Calculated properties

* aluminium tetraoxycarbide (Al4CO4) in #36, holes: PBEsol on HSE06 bands (remark: At their thermal speed the carriers would travel less than 0.5 nm between collisions, so transport in bands, which the calculation assumes, doesn't hold) drift mobility at 300 K (a) 0.86 cm²/(V s), drift mobility at 300 K (b) 0.23 cm²/(V s), drift mobility at 300 K (c) 0.31 cm²/(V s)